DFT results

carbon in Fd-3m, in compression along [111], other stresses relaxed by RPBE -> true compressive stress at 24% compression 458.2 GPa, true compressive stress at 26% compression 496.0 GPa, true compressive stress at 27.1% compression 497.7 GPa, true compressive stress at 27.6% compression 497.2 GPa, true compressive stress at 28% compression 488.2 GPa, true compressive stress at 28.5% compression 483.2 GPa